Computed values

PBE+D3(BJ) run on monoclinic Pt1 S4 Sn1 in P2/m, no. 10 finished: mean atomic volume = 20.0 Å³/atom
PBE run on trigonal Se1 Sn3 Te2 in P3̄m1, no. 164, at 4 GPa (remark: without LO-TO splitting) finished: top zone-centre optical mode = 152 cm⁻¹
PET-OMat-S (machine-learned potential) run on trigonal Al1 Ga2 In3 N6 in P3m1, no. 156, +1.5% uniaxial strain along [11-20] finished: mean atomic volume = 13.8 Å³/atom
PBEsol run on MnP-type nickel germanide, +1.5% shear strain between [100] and [010] finished: density of states N(E) averaged over approximately E_F ± 0.2 eV = 0.330 states/eV per atom
PBE run on Cd2SeTe in R3m finished: calculated density = 5.432 g/cm³, mean NN distance = 2.732 Å, unit-cell parameter a = 4.535 Å, c-axis lattice parameter = 22.21 Å, minimum Cd–neighbor distance d_min = 2.682 Å
PBE+D3 run on orthorhombic Al1 B3 N4 in Imm2, no. 44, at 6 GPa (remark: doubtful) finished: electron effective mass = 0.73 m_0
PBE run on cubic Fe1 Pb2 S6 Ta1 in Fm3̄m, no. 225 finished: total magnetic moment per atom = 0.43 Bohr magnetons per atom
PBEsol run on orthorhombic Ni5 Pt1 in Cmmm, no. 65, spins ferromagnetic (remark: doubtful: it includes the strain energy of another functional's geometry) finished: heat of formation = -0.02 eV per atom